DFT results

r2SCAN meta-GGA predicts that SmNiGa₄ (Cmcm) has a modulus of rigidity (G) of 52 GPa and an E of 132 GPa.

r²SCAN+rVV10 predicts that ThCd3P2Se2 (R3m) has a modulus of rigidity (G) of 16 GPa and an E of 45 GPa.